Computed values

- C2 Ga1 Hf4 Te1 (Amm2): N12 near-Fermi-level density of states (DOS, window half-width ≈ 0.4 eV) 0.281 states/eV per atom